r2SCAN+rVV10 predicts that amorphous Zn69In31 oxide (remark: a learned potential made the glass; this method failed its lab check; its conductivities tend to be low) has a Allen-Feldman thermal conductivity at 300 K of 0.804 W/(m K) and a thermal diffusivity at 300 K of 0.301 mm²/s.
r2SCAN+rVV10 gives a-Hf0.55Al0.45O0.71N0.71 (remark: a learned potential made the glass; this method failed its lab check; its conductivities tend to be low) a Allen-Feldman thermal conductivity (600 K) of 0.974 W/(m K).